r²SCAN+rVV10 run on β-Si3N4(0001) surface with 6.0 NH2/nm² and 6.0 NH/nm², reaction N-SiH(NMe2)2* + NH3 + NH3 → N-SiH(NH2)(NMe2)* + HNMe2 + NH3 (co-reactant's ligand exchange; following N-H* + SiH(NMe2)3 → N-SiH(NMe2)2* + HNMe2; the grafted Si is bonded to one NH of the surface), slab area 1.50 nm² per cell finished: vacuum-referenced highest occupied level of the reacted slab once any volatile product has desorbed = -4.68 eV, lowest unoccupied orbital energy of the slab on the vacuum scale after the step, once any gaseous product has left = -0.79 eV, reaction-induced change in the cell's outward surface dipole, with any gaseous byproduct removed, relative to the surface before the step = -0.24 e Å
r²SCAN+rVV10 run on amorphous SiO2 surface bearing 1.4 free OH groups per square nanometer, etch step (*O)3SiF + HF(g) + NH3(g) → (*O)2SiF2 + *OH + NH3(g) (HF breaking the Si-O back bond, with NH3 as the proton's relay), attack on the 1.66 Å bond of the Si with pre-reaction bonds to F (1.58 Å) and O (1.62, 1.64, 1.66 Å), in a cell of 1.45 nm² (remark: one patch of a glass that a learned potential made; one site of one small amorphous model; other bonds change too; the surface is metastable, as it has a lower form) finished: vacuum-referenced energy of the slab's highest occupied state after reaction and desorption of any volatile product = -7.65 eV, lowest unoccupied orbital energy ε_LUMO of the slab relative to E_vac (post-step, any volatile product removed) = -1.92 eV, dipole moment change Δμz per cell (z pointing out of the surface, after minus before the step, any volatile product removed) = 0.02 e Å